DFT results

formula, symmetry, theory, result
GeSiTe3, P-31m, r2SCAN+rVV10, "phonon mean free path at 50% cumulative lattice thermal conductivity at room temperature (BTE, r2SCAN) 30.4 nm; four-phonon scattering rate of heat-carrying phonons normalized to their total rate at room temperature (Boltzmann equation, r2SCAN functional) 6.0 %"
Ga₄Te₃, "Pnnm, no. 58", r2SCAN+rVV10, "phonon mean free path at 50% cumulative lattice thermal conductivity at room temperature (BTE, r2SCAN) 31.8 nm; isotopically pure average lattice thermal conductivity at room temperature (r2SCAN, BTE) 1.11 W/m·K; four-phonon scattering rate of heat-carrying phonons normalized to their total rate at room temperature (Boltzmann equation, r2SCAN functional) 14.0 %"
HgIn₄P₄S, "R3m, no. 160", r²SCAN, "phonon mean free path at 50% cumulative lattice thermal conductivity at room temperature (BTE, r2SCAN) 26.7 nm; four-phonon scattering rate of heat-carrying phonons normalized to their total rate at room temperature (Boltzmann equation, r2SCAN functional) 25.1 %"
SrHfP₂, "R-3m, no. 166", r²SCAN, "phonon mean free path at 50% cumulative lattice thermal conductivity at room temperature (BTE, r2SCAN) 27.4 nm; four-phonon scattering rate of heat-carrying phonons normalized to their total rate at room temperature (Boltzmann equation, r2SCAN functional) 8.1 %"
HfMoN₂, "Pnma, no. 62", r²SCAN, "phonon mean free path at 50% cumulative lattice thermal conductivity at room temperature (BTE, r2SCAN) 47.8 nm; four-phonon scattering rate of heat-carrying phonons normalized to their total rate at room temperature (Boltzmann equation, r2SCAN functional) 2.7 %"
Zr₃Ni₃Sb₄, "I-43d, no. 220", r²SCAN, "phonon mean free path at 50% cumulative lattice thermal conductivity at room temperature (BTE, r2SCAN) 27.1 nm; four-phonon scattering rate of heat-carrying phonons normalized to their total rate at room temperature (Boltzmann equation, r2SCAN functional) 5.1 %"
Cu₂GeTe₂Se, "Cmc2₁, no. 36", r²SCAN, "phonon mean free path at 50% cumulative lattice thermal conductivity at room temperature (BTE, r2SCAN) 68.1 nm; four-phonon scattering rate of heat-carrying phonons normalized to their total rate at room temperature (Boltzmann equation, r2SCAN functional) 13.1 %"
Y₂AgS, "Cmcm, no. 63", r²SCAN, "phonon mean free path at 50% cumulative lattice thermal conductivity at room temperature (BTE, r2SCAN) 16.9 nm; four-phonon scattering rate of heat-carrying phonons normalized to their total rate at room temperature (Boltzmann equation, r2SCAN functional) 10.0 %"
AgIn₃Sb₂Te₂, "P-4m2, no. 115", r2SCAN+rVV10, "phonon mean free path at 50% cumulative lattice thermal conductivity at room temperature (BTE, r2SCAN) 37.8 nm; four-phonon scattering rate of heat-carrying phonons normalized to their total rate at room temperature (Boltzmann equation, r2SCAN functional) 29.9 %"
MgAlCrO₄ spinel, "Imma, no. 74", r²SCAN, "phonon mean free path at 50% cumulative lattice thermal conductivity at room temperature (BTE, r2SCAN) 133.2 nm; four-phonon scattering rate of heat-carrying phonons normalized to their total rate at room temperature (Boltzmann equation, r2SCAN functional) 2.1 %"
Cr₄SnS₈, "F-43m, no. 216", r²SCAN, "phonon mean free path at 50% cumulative lattice thermal conductivity at room temperature (BTE, r2SCAN) 135.5 nm; four-phonon scattering rate of heat-carrying phonons normalized to their total rate at room temperature (Boltzmann equation, r2SCAN functional) 4.4 %"
thallium(III) oxide (Tl₂O₃), "R-3c, no. 167", r²SCAN, "phonon mean free path at 50% cumulative lattice thermal conductivity at room temperature (BTE, r2SCAN) 48.1 nm; four-phonon scattering rate of heat-carrying phonons normalized to their total rate at room temperature (Boltzmann equation, r2SCAN functional) 6.6 %"
HgCdTeSe, "R3m, no. 160", r2SCAN+rVV10, "phonon mean free path at 50% cumulative lattice thermal conductivity at room temperature (BTE, r2SCAN) 8.3 nm; four-phonon scattering rate of heat-carrying phonons normalized to their total rate at room temperature (Boltzmann equation, r2SCAN functional) 43.6 %"
ZrSnO₃, "R-3, no. 148", r2SCAN+rVV10, "phonon mean free path at 50% cumulative lattice thermal conductivity at room temperature (BTE, r2SCAN) 117.2 nm; isotopically pure average lattice thermal conductivity at room temperature (r2SCAN, BTE) 11.01 W/m·K; four-phonon scattering rate of heat-carrying phonons normalized to their total rate at room temperature (Boltzmann equation, r2SCAN functional) 5.7 %"
InV₂O₅, "Cmcm, no. 63", r²SCAN, "phonon mean free path at 50% cumulative lattice thermal conductivity at room temperature (BTE, r2SCAN) 23.7 nm; four-phonon scattering rate of heat-carrying phonons normalized to their total rate at room temperature (Boltzmann equation, r2SCAN functional) 10.2 %; r2SCAN lattice thermal conductivity for 50 nm grains normalized to the bulk value at room temperature 63 %"
SrCaYRuO₆, "Pc, no. 7", r²SCAN, "phonon mean free path at 50% cumulative lattice thermal conductivity at room temperature (BTE, r2SCAN) 30.3 nm; four-phonon scattering rate of heat-carrying phonons normalized to their total rate at room temperature (Boltzmann equation, r2SCAN functional) 12.0 %"
Ag₂CuSbS₄, "I-42m, no. 121", r²SCAN, "phonon mean free path at 50% cumulative lattice thermal conductivity at room temperature (BTE, r2SCAN) 5.9 nm; four-phonon scattering rate of heat-carrying phonons normalized to their total rate at room temperature (Boltzmann equation, r2SCAN functional) 32.0 %"
MgMnTe₂, "P-4m2, no. 115", r²SCAN, "phonon mean free path at 50% cumulative lattice thermal conductivity at room temperature (BTE, r2SCAN) 274.9 nm; four-phonon scattering rate of heat-carrying phonons normalized to their total rate at room temperature (Boltzmann equation, r2SCAN functional) 27.4 %"
ScVO2(TeO3)2, P21/c, r²SCAN, "phonon mean free path at 50% cumulative lattice thermal conductivity at room temperature (BTE, r2SCAN) 3.7 nm; isotopically pure average lattice thermal conductivity at room temperature (r2SCAN, BTE) 1.03 W/m·K; four-phonon scattering rate of heat-carrying phonons normalized to their total rate at room temperature (Boltzmann equation, r2SCAN functional) 24.7 %; largest principal value of the r2SCAN BTE lattice thermal conductivity tensor at room temperature 1.36 W/m·K"
AgHg₂InTe₄, "I-42m, no. 121", r2SCAN+rVV10, "phonon mean free path at 50% cumulative lattice thermal conductivity at room temperature (BTE, r2SCAN) 12.1 nm; four-phonon scattering rate of heat-carrying phonons normalized to their total rate at room temperature (Boltzmann equation, r2SCAN functional) 42.7 %"
KGdS4, P4/nbm, r²SCAN, "phonon mean free path at 50% cumulative lattice thermal conductivity at room temperature (BTE, r2SCAN) 26.5 nm; four-phonon scattering rate of heat-carrying phonons normalized to their total rate at room temperature (Boltzmann equation, r2SCAN functional) 8.1 %"
Ba₂GeSi₃O₁₀, "P2₁, no. 4", r²SCAN, "phonon mean free path at 50% cumulative lattice thermal conductivity at room temperature (BTE, r2SCAN) 13.3 nm; isotopically pure average lattice thermal conductivity at room temperature (r2SCAN, BTE) 1.45 W/m·K; four-phonon scattering rate of heat-carrying phonons normalized to their total rate at room temperature (Boltzmann equation, r2SCAN functional) 17.0 %"
Ca2Sc2Sn2O, I4/mmm, r²SCAN, "phonon mean free path at 50% cumulative lattice thermal conductivity at room temperature (BTE, r2SCAN) 30.2 nm; four-phonon scattering rate of heat-carrying phonons normalized to their total rate at room temperature (Boltzmann equation, r2SCAN functional) 13.3 %"
MgBePb₂As₄, "I-4, no. 82", r2SCAN+rVV10, "phonon mean free path at 50% cumulative lattice thermal conductivity at room temperature (BTE, r2SCAN) 249.4 nm; four-phonon scattering rate of heat-carrying phonons normalized to their total rate at room temperature (Boltzmann equation, r2SCAN functional) 11.7 %"